r2SCAN+rVV10 gives hexagonal Ca2CuZn2P3 in P6_3/mmc an energy above competing phases of -1 meV/atom.
PBEsol, Reuss's bound at 300 K predicts that trigonal HfAl4C4 in P-3m1 has a Reuss bulk modulus at 300 K by PBEsol of 177.3 GPa.